First-principles data

PBE predicts that alpha-Si2W (ε_biax = -3.6% in the (001) plane, all other strains zero) has a N(E) within ~0.2 eV of E_F of 0.100 states/eV per atom, an elastic strain energy of 65.83 meV per atom and a direction-averaged in-plane stress σ_ip (positive for tension) of -23.14 GPa.
PBEsol gives Mn2PdZn (P4/mmm) (ε_biax = +2.4% in the (001) plane, all other strains zero) (remark: not the ground state) a N(E) within ~0.2 eV of E_F of 0.615 states/eV per atom, an average electron speed at the Fermi level of 4.746 10⁵ m/s, a DOS spin polarization near E_F of -38.29 % and a maximum spin magnetic moment on a single atom of 3.759 Bohr magnetons.
PBEsol predicts that CrCo2Al (Fm-3m) (+2.4% biaxial strain in the (001) plane) has a N(E) within ~0.2 eV of E_F of 0.973 states/eV per atom, an average electron speed at the Fermi level of 1.278 10⁵ m/s, a DOS spin polarization near E_F of 98.99 %, a maximum spin magnetic moment on a single atom of 1.553 Bohr magnetons and a direction-averaged in-plane stress σ_ip (positive for tension) of 5.344 GPa.
PBEsol gives Ge4NiRu (R-3m) (uniaxial strain ∥ [11-20]: +1%) a N(E) within ~0.2 eV of E_F of 0.490 states/eV per atom, an elastic strain energy of 0.243 meV per atom and a uniaxial tensile stress (negative in compression) of 0.577 GPa.
PBEsol gives NiRu3Si4 (Pm) a N(E) within ~0.2 eV of E_F of 0.423 states/eV per atom.
LAK predicts that CrPbO4 (Cmmm) (+1% biaxial strain in the (001) plane) has a N(E) within ~0.2 eV of E_F of 0.288 states/eV per atom, a DOS spin polarization near E_F of 100 % and a maximum spin magnetic moment on a single atom of 2.286 Bohr magnetons.
r²SCAN+rVV10 predicts that C4GePb2Si3 (P3m1) has a N(E) within ~0.2 eV of E_F of 0.146 states/eV per atom.
optB88-vdW predicts that Br6ScV (P-31m) has a N(E) within ~0.2 eV of E_F of 0.738 states/eV per atom, a DOS spin polarization near E_F of 100 % and a maximum spin magnetic moment on a single atom of 1.901 Bohr magnetons.
PBEsol predicts that GeNi3PtSi3 (Pm) has a N(E) within ~0.2 eV of E_F of 0.293 states/eV per atom.
SCAN gives ordered Si0.5Sn0.5 (R3m) a N(E) within ~0.2 eV of E_F of 0.116 states/eV per atom.
PBEsol gives SiC (Pmma) a N(E) within ~0.2 eV of E_F of 0.211 states/eV per atom.
r²SCAN predicts that CN4Nb4Ti (R3m) (P = 2.5 GPa) has a N(E) within ~0.2 eV of E_F of 0.420 states/eV per atom.
PBEsol predicts that AgZn (R-3m) has a N(E) within ~0.2 eV of E_F of 0.282 states/eV per atom, an average electron speed at the Fermi level of 11.79 10⁵ m/s, a modulus of rigidity (Hill average) of 30.33 GPa, an E_VRH of 83.41 GPa, an energy relative to the CsCl-type phase of 17.64 meV per atom and a Hill-averaged Poisson ratio of 0.375.
PBE predicts that Cl3MgTi (Cmcm) (lattice fixed to that of MgZrCl3) has a N(E) within ~0.2 eV of E_F of 0.573 states/eV per atom, a DOS spin polarization near E_F of 74.44 % and a maximum spin magnetic moment on a single atom of 1.859 Bohr magnetons.
PBE gives FeNiPdPt (Pmmm) a N(E) within ~0.2 eV of E_F of 0.837 states/eV per atom, an average electron speed at the Fermi level of 3.332 10⁵ m/s, a DOS spin polarization near E_F of -53.44 % and a maximum spin magnetic moment on a single atom of 3.092 Bohr magnetons.
GFN1-xTB (tight binding) predicts that β-tin Si (I4_1/amd) (-1% (001) biaxial strain) has a N(E) within ~0.2 eV of E_F of 0.529 states/eV per atom, an average electron speed at the Fermi level of 7.916 10⁵ m/s, an elastic strain energy of 1.314 meV per atom and a direction-averaged in-plane stress σ_ip (positive for tension) of -1.528 GPa.